Calculated properties

According to HISS, a Sn atom occupying a Hf lattice site complexed with an O vacancy defect in m-hafnium(IV) oxide (O site type: 3 × Hf at mean 2.08 Å, spin polarization 0 μB at q = 0 and 1 μB at q = -1) (remark: the host also self-traps holes; such values missed their lab check) has a vertical emission energy for radiative hole capture at charge state -1 of 4.30 eV and an optical ionization energy (vertical) for hole detrapping from charge 0 of 6.53 eV.